Measurements on KMnO4 (Pnma) find a cohesive energy of 2203.8 kJ/mol, or 3.8068 eV per atom (enthalpy of atomisation at 298.15 K). Measurements on KMnO4 (phase not stated) find a density of 2.703 g/cm³ (orthorhombic). When KMnO4 [C2/c] (no spin) is calculated with r²SCAN, the density ρ is 2.83 g/cc and the E_coh per atom is 4.13 eV atom⁻¹.
We ran r2SCAN+rVV10 on ThCl3 (thorium(III) chloride) [#193] and found that its density ρ is 4.56 g/cc, its ΔE vs. competing phases is 159 meV per atom and its E_coh per atom is 4.84 eV atom⁻¹.